Ca$_{2}$Ru$_{3}$O$_{8}$ (calcium ruthenium oxide) (C2/m), (100) slab, outermost layer Ca, subsurface 2 O by r²SCAN => outer atoms move out from slab middle (Ca) -0.57 Å
V-phase Sc$_{2}$AlSi$_{2}$ (110), outermost layer Sc, subsurface 2 Al and, on the other side, outermost layer Si, subsurface Sc$_{2}$Si$_{2}$ by r²SCAN => mean surface energy 1.46 J/m², mean tensile surface stress averaged over directions 1.7 N/m
BaHfSi₃O₉(11-20) surface (P-6c2), a half layer of Si₂O₄ termination above O, from the bulk band edges by HSE => ionization energy 8.67 eV
MgCdSeS (R3m), (10-14) surface, ending in Cd over Se and, on the other side, ending in Mg over S by r²SCAN+rVV10 => mean surface energy 0.78 J/m², mean tensile surface stress averaged over directions 0.7 N/m